Crystal  Symmetry  System  Functional  Volume [Å³ per atom]
ZrPbS  P4/nmm  -3% biaxial strain in the (001) plane  PET-OMAD-S (machine-learned potential)  20.5